DFT results

With r²SCAN ΔSCF on r²SCAN+rVV10 geometries, we obtain for a surface Zn atom (bonded to O and 2 F, and to Cl of the adsorbate; 0.1 Å below the adsorbate-free surface's top heavy atom) beside reacted TaCl5 (split into Cl4Ta (on F, O and Zn) and Cl (on Zn)) on fluorinated wurtzite ZnO(101̄0) (F coverage 11.9 nm⁻²) (areal coverage of 0.75 per square nanometer) (remark: its lab check passed, but had no case like this; the surface is metastable, as it has a lower form; its calibration, in a metal, may not carry over; other products may be lower) a core-level Zn 2p3/2 binding energy (from the vacuum level of the adsorbate-free surface, calibrated to one measured line) of 1029.08 eV.
Calculations on a surface Zn atom (bonded to 4 O; 2.5 Å below the adsorbate-free surface's top heavy atom) beside the adsorbed product of the step O-In(acac)2* + H2O → O-In(OH)(acac)* + Hacac (earlier: In(acac)3 binds at O-H and loses acac as Hacac) on amorphous InGaZnO₄ with 6.9 OH groups/nm² (areal coverage of 0.86 per square nanometer) with HSE06 ΔSCF on r²SCAN+rVV10 geometries (remark: its lab check passed, but had no case like this; one small patch, and a learned potential made the glass; the surface is metastable, as it has a lower form; its calibration, in a metal, may not carry over; the product may have lower forms) yield a core-level Zn 2p3/2 binding energy (from the vacuum level of the adsorbate-free surface, calibrated to one measured line) of 1026.00 eV.